First-principles data

An O atom (neighbours Zn at 2.02 Å (which has 4 O), Zn at 2.04 Å (4 O), In at 2.18 Å (5 O), In at 2.21 Å (6 O)) in amorphous In-Ga-Zn oxide (In:Ga:Zn = 5:1:3) (defect-free, quenched sample 3) was studied in HSE06 ΔSCF on r2SCAN geometries (remark: not checked against measurements; a learned potential made the glass), where its O 1s core-level shift (CLS) from the mean O binding energy in the pristine film equals 0.19 eV.

An O atom (bonded to 2 Hf at 2.09 to 2.10 Å and 1 Zr at 2.21 Å; 0.3 Å from the defect's centre; 5.5 Å into the orthorhombic Hf0.5Zr0.5O2 from the interface) at an O vacancy (charge +2; 5.7 Å into the orthorhombic Hf0.5Zr0.5O2 from the interface) in a stack of o-Hf0.5Zr0.5O2(100) on a-SiO2 was studied in HSE06 ΔSCF (remark: atoms' shifts narrowly missed their lab check; one small model of the interface; the alloy is an ordered stand-in; atoms move off their sites; the defect has rebonded away from its first site), where its core-level O 1s binding-energy shift (relative to the mean line inside the orthorhombic Hf0.5Zr0.5O2 without the defect) equals 0.50 eV.

An O atom (of a hydroxyl; neighbours In at 2.14 Å (which has 6 O), In at 2.17 Å (5 O); H at 0.967 Å; 0.97 Å from the defect) at interstitial H (charge +1; as a hydroxyl; nearest metals In at 2.6 Å, In at 2.7 Å, Ga at 3.0 Å, Ga at 3.1 Å and Zn at 3.1 Å) in low-density amorphous InGaZnO4 (5.24 g/cm³) was studied in HSE06 ΔSCF on r2SCAN geometries (remark: a learned potential made the glass; without the cell's charged background, about 0.2 eV higher per unit of positive charge), where its O 1s core-level shift (CLS) from the mean O binding energy in the pristine film equals 1.19 eV.

An O atom (bonded to C and Si, and to Hf of the surface) of intact adsorbed (3-aminopropyl)triethoxysilane on hydroxylated m-HfO2(-111) with terminal and bridging OH coverages of 2.3 and 2.3 nm⁻² (surface coverage 0.76 nm⁻²) was studied in r2SCAN ΔSCF on r2SCAN+rVV10 geometries (remark: not checked against measurements; partly dissociated, with a bond stretched by over 18%; a bond of the surface opens), where its core-level O 1s binding-energy shift (relative to O bonded to C and Si in gaseous APTES) equals -0.97 eV, its initial-state part of the O 1s shift (relative to O bonded to C and Si in gaseous APTES) equals 0.60 eV and its final-state (screening) part of the O 1s shift (relative to O bonded to C and Si in gaseous APTES) equals -1.57 eV.

An O atom (bonded to S) of intact adsorbed SO2 on clean Ir(111) (surface coverage 0.98 nm⁻²) was studied in PBEsol ΔSCF on r2SCAN+rVV10 geometries (remark: not checked against measurements), where its O 1s CLS vs. S-bonded O in gas-phase SO2 (WF of the adsorbate-free surface added) equals -4.15 eV.

Within r2SCAN ΔSCF, an O atom (bonded to 1 Ti at 1.79 Å and 2 Al at 1.93 to 1.97 Å; 3.0 Å from the defect's centre; 1.9 Å into the amorphous Al2O3 from the electrode's outer plane) at O on N's site (in the electrode's outer plane) in a stack of amorphous Al2O3 between TiN(001) electrodes with 5.2 more O per nm² (remark: atoms' shifts narrowly missed their lab check; one small model of the interface; the stack has a lower, rebuilt form) is found to have an O 1s CLS vs. the same atom with the defect absent of 0.08 eV.

Within HSE06 ΔSCF on r2SCAN+rVV10 geometries, an O atom (in ClMoO2; bonded to Mo; one of 2 alike) of the adsorbed product of the step Si-H* + MoO2Cl2 → Si-MoO2Cl* + HCl on hydrogen-terminated silicon (111) with one hydrogen atom on each outermost silicon atom (surface coverage 0.87 nm⁻²) (remark: not checked against measurements; the product may have lower forms; less sure, as electrons probably drifted into a level that the hole pulls down) is found to have an O 1s binding energy shift relative to O bonded to Mo in gas-phase MoO2Cl2 of -3.12 eV.

Within r2SCAN ΔSCF, an O atom (neighbours Ga at 1.78 Å (which has 4 O), Ga at 1.85 Å (4 O), In at 2.16 Å (6 O); 2.92 Å from the defect) at an O vacancy (charge +2; the missing O was bonded to 1 In and 2 Ga; nearest metals Ga at 2.6 Å, In at 2.7 Å, Ga at 2.8 Å, Zn at 3.3 Å and Ga at 3.3 Å) in amorphous indium gallium zinc oxide with an atomic ratio of In:Ga:Zn = 2:1:2 (remark: not checked against measurements; a learned potential made the glass; without the cell's charged background, about 0.2 eV higher per unit of positive charge) is found to have an O 1s core-level shift (CLS) from the mean O binding energy in the pristine film of 0.39 eV.

Within PBEsol ΔSCF on r2SCAN geometries, a defect pair of substitutional O and substitutional Sn in cubic diamond (carbon) (charge -2, atom: O with 1 C at 1.27 Å and 1 Sn at 1.82 Å, part of the defect) (remark: such values missed their lab check) is found to have an O 1s binding energy minus that of interstitial oxygen in charge state 0 of -4.34 eV.

Within r2SCAN ΔSCF on HSE06 geometries, an O atom (bonded to 4 In at 2.15 to 2.22 Å; 4.2 Å from the defect's centre; 2.7 Å into the bixbyite In2O3 from the interface) at an O vacancy with added 2 F (charge 0; 0.8 Å into the amorphous Al2O3 from the interface) in a stack of amorphous Al2O3 on bixbyite In2O3(001) (remark: atoms' shifts narrowly missed their lab check; one small model of the interface; includes a wider rearrangement of the stack) is found to have a core-level O 1s binding-energy shift (relative to the mean line inside the bixbyite In2O3 without the defect) of 0.27 eV.

An O atom (in C2F3O2; bonded to C; accepting an H bond from O) of the adsorbed product of the step OH* + CF3COOH → O2CCF3* + H2O on amorphous SiO2 surface at a coverage of 4.1 OH per nm² (surface coverage 0.69 nm⁻²) was studied in PBEsol ΔSCF on r2SCAN+rVV10 geometries (remark: not checked against measurements; one small patch, and a learned potential made the glass; the surface is metastable, as it has a lower form; the product may have lower forms), where its O 1s binding energy shift relative to O bonded to C in gas-phase CF3COOH equals -0.59 eV.

Within PBEsol ΔSCF on HSE06 geometries, an O atom (bonded to 2 Si at 1.64 Å with an angle of 129°; 3.0 Å from the defect's centre; 1.5 Å into the amorphous SiO2 from the Si/SiO2 interface at the channel's upper face) at a Si dangling bond (backed by three Si, a centre of the Pb family) (charge 0; spin moment 1 μB; 0.9 Å into the Si from the Si/SiO2 interface at the channel's upper face) in a stack of HfO2/SiO2 on a (110)-oriented silicon substrate (remark: atoms' shifts narrowly missed their lab check; one small model of the interface; the mean of any spin-split line) is found to have a shift in the oxygen 1s binding energy from its average in the interior of the amorphous SiO2 on the channel's upper face in the structure without the defect of -0.47 eV.

A lanthanum–oxygen divacancy in rhombohedral perovskite lanthanum aluminate (charge -1, atom: O with 2 Al at 1.86 Å and 3 La at 2.54 to 2.65 Å, 2.7 Å from the defect) was studied in HSE06 ΔSCF on r2SCAN geometries (remark: such values missed their lab check), where its ΔEB(O 1s) relative to the perfect crystal equals -0.35 eV.

Within RPBE ΔSCF on r2SCAN+rVV10 geometries, an O atom (bonded to C, and to Si of the surface; accepting an H bond from O) of intact adsorbed acetylacetone (enol) on bare NiSi(010), in the setting Pnma, whose b is the shortest axis (coverage 0.89 per nm²) (remark: not checked against measurements; the thin slab distorts; the surface is metastable, as it has a lower form) is found to have a core-level O 1s binding-energy shift (relative to O bonded to C in gaseous Hacac, after adding the adsorbate-free surface's work function) of -0.28 eV.

Within LAK ΔSCF on r2SCAN geometries, an O atom (neighbours In at 2.11 Å (which has 5 O), In at 2.14 Å (6 O), In at 2.18 Å (5 O); 2.56 Å from the defect) at an O vacancy (charge +2; the missing O was bonded to 1 In, 2 Ga and 1 Zn; nearest metals In at 2.2 Å, Ga at 2.2 Å, Ga at 2.4 Å, Zn at 3.1 Å and Ga at 3.2 Å) in amorphous indium gallium zinc oxide with an atomic ratio of In:Ga:Zn = 4:2:3 (remark: not checked against measurements; a learned potential made the glass; the structure isn't a minimum in HSE06; without the cell's charged background, about 0.2 eV higher per unit of positive charge) is found to have an O 1s core-level shift (CLS) from the mean O binding energy in the pristine film of 0.14 eV.

An O atom (bonded to 5 Ti at 2.05 to 2.23 Å; 0.1 Å from the defect's centre; in the electrode's outer plane) at an N vacancy (in the electrode's outer plane) in a stack of TiN(001)/a-HfO2/TiN(001) MIM structure with 5.2 added oxygen atoms per nm² was studied in r2SCAN ΔSCF (remark: atoms' shifts narrowly missed their lab check; one small model of the interface; the stack has a lower, rebuilt form; atoms move off their sites), where its O 1s CLS vs. the same atom with the defect absent equals 1.11 eV.

An O atom (bonded to 1 Ti at 2.06 Å, 2 Hf at 2.14 to 2.21 Å and 1 La at 2.48 Å; bonded to the added La; 2.1 Å into the amorphous HfO2 from the electrode's outer plane) at La on Hf's site (2.9 Å into the amorphous HfO2 from the electrode's outer plane) in a stack of a-HfO2 and a-SiO2 between two TiN(001) electrodes (+1.7 O/nm²) was studied in PBEsol ΔSCF on r2SCAN geometries (remark: atoms' shifts narrowly missed their lab check; one small model of the interface; includes a wider rearrangement of the stack; the shift's zero is unsure by a few tenths of an eV), where its O 1s XPS peak shift toward higher binding energy relative to the mean line of defect-free a-HfO2 at 3–5.5 Å from the metal equals -0.58 eV, its O 1s ΔBE, initial-state part (ref. mean line 3–5.5 Å from the metal in defect-free a-HfO2) equals -0.28 eV and its core-hole screening contribution to the O 1s binding energy shift, referenced to the average over sites 3–5.5 Å from the metal in defect-free a-HfO2 equals -0.30 eV.

Within LAK ΔSCF on r2SCAN geometries, an O atom (of a hydroxyl; neighbours Zn at 1.94 Å (which has 4 O), Ga at 1.96 Å (5 O), Zn at 2.23 Å (5 O); H at 0.978 Å; 0.98 Å from the defect) at interstitial H (charge +1; as a hydroxyl; nearest metals Ga at 2.3 Å, Zn at 2.4 Å, Ga at 2.5 Å, Zn at 2.7 Å and Ga at 2.9 Å) in amorphous indium gallium zinc oxide with an atomic ratio of In:Ga:Zn = 1:2:1 (remark: a learned potential made the glass; without the cell's charged background, about 0.2 eV higher per unit of positive charge) is found to have an O 1s core-level shift (CLS) from the mean O binding energy in the pristine film of 2.06 eV.

An O atom (in C6H15O3Si; bonded to C and Si, and to Mo of the surface) of reacted Si(OEt)4 (split into C6H15O3Si (on Mo and O) and C2H5O (on Mo)) on p(2×1)-O/Mo(110) (0.5 ML, threefold hollow) (surface coverage 0.89 nm⁻²) was studied in RPBE ΔSCF on r2SCAN+rVV10 geometries (remark: not checked against measurements; other products may be lower), where its core-level O 1s binding-energy shift (relative to O bonded to C and Si in gaseous Si(OEt)4, after adding the adsorbate-free surface's work function) equals 0.16 eV.

Within r2SCAN ΔSCF, an O atom (of a hydroxyl; neighbours Zn at 1.99 Å (which has 4 O), In at 2.16 Å (6 O), Ga at 2.30 Å (5 O); H at 0.973 Å; 0.97 Å from the defect) at interstitial H (charge +1; as a hydroxyl; nearest metals Zn at 2.5 Å, In at 2.7 Å, Ga at 2.8 Å, Ga at 3.0 Å and In at 3.1 Å) in amorphous In-Ga-Zn oxide (In:Ga:Zn = 3:1:2) (remark: a learned potential made the glass; the structure isn't a minimum in HSE06; without the cell's charged background, about 0.2 eV higher per unit of positive charge) is found to have an O 1s core-level shift (CLS) from the mean O binding energy in the pristine film of 1.78 eV.

Within r2SCAN ΔSCF, an O atom (of a hydroxyl; neighbours Ga at 2.09 Å (which has 5 O), In at 2.22 Å (6 O), Ga at 2.30 Å (5 O); H at 0.978 Å; 0.98 Å from the defect) at interstitial H (charge -1; as a hydroxyl; nearest metals Ga at 2.5 Å, In at 2.6 Å, Ga at 2.6 Å, In at 2.8 Å and Ga at 2.9 Å) in amorphous In-Ga oxide (In:Ga = 1:2) (remark: a learned potential made the glass; metals trap two of the electrons, and in HSE06 such forms are almost never as stable as charge +1; includes a lasting rearrangement of the glass; without the cell's charged background, about 0.2 eV higher per unit of positive charge) is found to have an O 1s core-level shift (CLS) from the mean O binding energy in the pristine film of 0.82 eV.

An O atom (bonded to 2 Ge at 1.74 Å with an angle of 143°; 5.6 Å into the amorphous GeO2 from the interface) in a stack of Ge(110) with an overlayer of GeO2 was studied in r2SCAN ΔSCF on HSE06 geometries (remark: atoms' shifts narrowly missed their lab check; one small model of the interface), where its O 1s core-level shift with respect to the mean binding energy in the a-GeO2 interior equals 0.07 eV.

A hydroxyl's O at interstitial H (charge +1) in amorphous indium-gallium oxide (3:1 In:Ga) was studied in r2SCAN ΔSCF (remark: a learned potential made the glass; without the cell's charged background, about 0.2 eV higher per unit of positive charge; some sites aren't minima in HSE06; some sites include a lasting rearrangement of the glass), where its average O 1s binding energy shift of 16 sites with respect to the O average in the defect-free film equals 1.58 eV, its O 1s chemical shift with respect to the average O 1s binding energy in the defect-free film, lowest of 16 sites equals 1.02 eV, its highest O 1s core-level shift among 16 sites, relative to the mean O 1s binding energy of the defect-free film equals 2.20 eV, its average O 1s binding energy of the 4 sites bonded to 2 In and 1 Ga minus the average for O in the defect-free film equals 1.62 eV and its avg. ΔBE(O 1s) (9 sites bonded to 3 In, vs. mean O BE of the defect-free film) equals 1.51 eV.

Within LAK ΔSCF on r2SCAN geometries, an O atom (of a hydroxyl; neighbours Ga at 1.95 Å (which has 4 O), Ga at 1.99 Å (5 O); H at 0.977 Å; 0.98 Å from the defect) at interstitial H (charge +1; as a hydroxyl; nearest metals Ga at 2.5 Å, Ga at 2.5 Å, Zn at 2.6 Å, Zn at 2.9 Å and Ga at 3.1 Å) in amorphous Ga-Zn oxide (Ga:Zn = 5:1) (remark: a learned potential made the glass; without the cell's charged background, about 0.2 eV higher per unit of positive charge) is found to have an O 1s core-level shift (CLS) from the mean O binding energy in the pristine film of 1.85 eV.

An O atom (neighbours Zn at 1.92 Å (which has 4 O), Zn at 2.01 Å (3 O), Zn at 2.07 Å (4 O), Zn at 2.13 Å (4 O); 2.49 Å from the defect) at an O vacancy (charge 0; the missing O was bonded to 1 In and 3 Zn; nearest metals In at 1.6 Å, Zn at 1.8 Å, Zn at 2.3 Å, Zn at 2.4 Å and Ga at 3.6 Å) in amorphous indium gallium zinc oxide with an atomic ratio of In:Ga:Zn = 1:1:2 was studied in r2SCAN ΔSCF (remark: not checked against measurements; a learned potential made the glass), where its O 1s core-level shift (CLS) from the mean O binding energy in the pristine film equals 0.46 eV.

Within HSE06 ΔSCF on r2SCAN geometries, a N-for-O substitution in tetragonal rutile tin dioxide (charge -1, atom: O with 3 Sn at 2.01 to 2.10 Å, 2.7 Å from the defect) (remark: such values missed their lab check) is found to have a ΔEB(O 1s) relative to the perfect crystal of -0.78 eV.

An O atom (of a hydroxyl; neighbours Ga at 1.84 Å (which has 4 O), In at 2.20 Å (6 O); H at 0.967 Å; 0.97 Å from the defect) at interstitial H (charge -1; as a hydroxyl; nearest metals Ga at 2.5 Å, Zn at 2.7 Å, In at 2.7 Å, Zn at 3.1 Å and In at 3.2 Å) in amorphous indium gallium zinc oxide with an atomic ratio of In:Ga:Zn = 4:1:1 was studied in LAK ΔSCF on r2SCAN geometries (remark: a learned potential made the glass; it may ionize in a larger cell; metals trap two of the electrons, and in HSE06 such forms are almost never as stable as charge +1; without the cell's charged background, about 0.2 eV higher per unit of positive charge), where its O 1s core-level shift (CLS) from the mean O binding energy in the pristine film equals 2.18 eV.

An O atom (bonded to 2 Al at 1.67 to 1.68 Å with an angle of 159°; 2.4 Å into the amorphous Al2O3 from the interface) in a stack of o-HfO2(100) on a-Al2O3 was studied in HSE06 ΔSCF (remark: atoms' shifts narrowly missed their lab check; one small model of the interface; the band offset between the layers probably has the wrong sign), where its O 1s core-level shift relative to the mean binding energy inside orthorhombic HfO2 equals -0.45 eV.

Within r2SCAN ΔSCF on HSE06 geometries, an O atom (bonded to 3 Zn at 1.88 to 1.91 Å; 0.8 Å into the ZnO from the interface) in a stack of amorphous Al2O3 film on ZnO(11-20) (remark: atoms' shifts narrowly missed their lab check; one small model of the interface) is found to have an O 1s core-level shift with respect to the mean binding energy in the ZnO interior of -0.67 eV.

An O atom (bonded to 2 Si at 1.61 to 1.64 Å with an angle of 152°; 2.0 Å from the defect's centre; 5.5 Å into the amorphous SiO2 from the interface) at a Si dangling bond (backed by three O) with added F (charge 0; 5.6 Å into the amorphous SiO2 from the interface) in a stack of (001) silicon with a nitrided SiO2 dielectric was studied in r2SCAN ΔSCF on HSE06 geometries (remark: atoms' shifts narrowly missed their lab check; one small model of the interface), where its O 1s CLS vs. the same atom with the defect absent equals 0.35 eV.

Within PBEsol ΔSCF on HSE06 geometries, an O atom (bonded to 3 Al at 1.78 to 1.87 Å; 6.0 Å into the amorphous Al2O3 from the interface) in a stack of Al2O3 on the Ga-terminated GaAs(001) surface (remark: atoms' shifts narrowly missed their lab check; one small model of the interface) is found to have an O 1s core-level shift with respect to the mean binding energy in the a-Al2O3 interior of 0.45 eV, an initial-state contribution to the O 1s core-level shift relative to the mean line inside the amorphous Al2O3 of 0.35 eV and an O 1s final-state shift vs. the mean BE inside the a-Al2O3 layer of 0.10 eV.

An O atom (of a hydroxyl; neighbours Zn at 2.00 Å (which has 4 O), In at 2.17 Å (6 O), In at 2.24 Å (6 O); H at 1.020 Å; 1.02 Å from the defect) at interstitial H (charge +1; as a hydroxyl; nearest metals Zn at 2.3 Å, Zn at 2.4 Å, In at 2.4 Å, Zn at 2.4 Å and In at 2.8 Å) in amorphous In-Zn oxide (In:Zn = 1:2) was studied in r2SCAN ΔSCF (remark: a learned potential made the glass; without the cell's charged background, about 0.2 eV higher per unit of positive charge), where its O 1s core-level shift (CLS) from the mean O binding energy in the pristine film equals 1.23 eV.